Calculated properties

We ran HSE06 on r²SCAN geometries on a Ga atom (bonded to 4 O at 1.83 to 1.89 Å) in amorphous InGaZnO4 of low density (4.75 g/cm³) (defect-free, quenched sample 8) (remark: such values missed their lab check; a learned potential made the glass) and found that its quadrupole coupling C_Q of ⁷¹Ga is -18.5 MHz.